Computed values

Q: What does LDA give for Co$_{2}$FeAl (space group Cmcm, #63) (remark: doubtful: it includes the strain energy of another functional's geometry)?
A: The energy difference ΔE with respect to the Cmmm arrangement having 50% dissimilar-atom pairs is -14.30 meV per atom.